First-principles data

- ZrRu2Ge2 (I4/mmm, No. 139): PBEsol heat of formation -0.47 eV atom⁻¹
- TiIrRh (P2/c), 2 + 2 superlattice: MACE-MPA-0 (machine-learned potential) shear modulus (VRH average) 104.8 GPa, Young's modulus (Voigt–Reuss–Hill average) 273.8 GPa, isotropic Poisson ratio (VRH) 0.307, longitudinal sound velocity v_l (polycrystalline) 5.383 km/s, S-wave velocity of the polycrystalline material 2.841 km/s, θ_D from the mean sound velocity 386.7 K
- TiMnCo4Sn2 (P4/mmm), 1 + 1 superlattice: SOGGA heat of formation -0.31 eV atom⁻¹
- Cu3Au-type PtCu3: r2SCAN-L density of states N(E) averaged over approximately E_F ± 0.4 eV 0.437 states/eV per atom
- LaAg2AlPb (I4mm, No. 107), (1+1) SL: PET-OMat-S (machine-learned potential) cell volume per atom 24.1 Å^3/atom
- TiVB2 (Pmc2_1, No. 26), (1+1) SL: PBEsol density of states N(E) averaged over approximately E_F ± 0.4 eV 0.425 states/eV per atom
- LaBrClI (P-1), 2 + 2 superlattice: HSE06 conduction-band effective mass 1.10 m₀
- TaVCo2Ni2Si6 (Pm, No. 6), (2+2) SL: mBEEF (remark: doubtful: it includes the strain energy of another functional's geometry) heat of formation -0.39 eV atom⁻¹
- SrLiBiTe3 (P2_1/m, No. 11): r2SCAN harmonic mean of the directional hole effective masses 0.656 m₀
- Ti2WAl2Ga (C2/m, No. 12): LDA density of states N(E) averaged over approximately E_F ± 0.4 eV 0.729 states/eV per atom
- Na2Sr2ZnHgBi2 (P-4m2), 1 + 1 superlattice: PET-MAD-S 1.6 (machine-learned potential) cell volume per atom 30.6 Å^3/atom
- Co2ZrGe2 (I4/mmm, No. 139): PBEsol heat of formation -0.56 eV atom⁻¹
- GeP, sheet, two layers, turned 180°, P over Ge: r2SCAN+D3(BJ) (remark: doubtful) electron affinity 4.61 eV
- MgMnSe2 (P4/nmm), 2 + 2 superlattice: PET-OMat-S (machine-learned potential) (remark: not the ground state) heat of formation -0.80 eV atom⁻¹
- Y2FeAu (P4/mmm, No. 123): HSE06 (remark: doubtful) net magnetic moment μ 0.54 μ_B/atom
- ZrTiTa2V4Ge4 (Pmm2, No. 25), (1+1) SL: r2SCAN-L (remark: doubtful: it includes the strain energy of another functional's geometry) heat of formation -0.49 eV atom⁻¹
- Ag2SnAsSe2S2 (P1, No. 1), (1+1) SL: PET-OMAD-S (machine-learned potential) cell volume per atom 20.3 Å^3/atom
- Ni2Zn2Ge (P-3m1, No. 164): PBEsol density of states N(E) averaged over approximately E_F ± 0.4 eV 0.457 states/eV per atom, shear modulus (VRH average) 60.33 GPa, Young's modulus (Voigt–Reuss–Hill average) 158.4 GPa, single-crystal elastic constant C11 230.4 GPa, single-crystal elastic constant C12 115.3 GPa, single-crystal elastic constant C13 85.19 GPa
- HfTiInAl (P4mm, No. 99): PBEsol+DMFT largest long-lived d-shell local moment in the paramagnetic state 0.371 μB, max. instantaneous d moment 1.673 μB, effective mass enhancement 1.229
- ZnCdS2 (P4/nmm), 2 + 2 superlattice: PBEsol cell volume per atom 17.9 Å^3/atom
- InGaAs2 (P3m1, No. 156), (1+1) SL: PBEsol θ_D from the mean sound velocity 269.9 K
- MoWB (P4/nbm, No. 125), (2+2) SL: r2SCAN theoretical band gap 0.00 eV
- L10 VPt: LAK density of states N(E) averaged over approximately E_F ± 0.4 eV 0.734 states/eV per atom
- AgAuIn2 (Pmc21), 1 + 1 superlattice: r2SCAN+SOC theoretical band gap 0.00 eV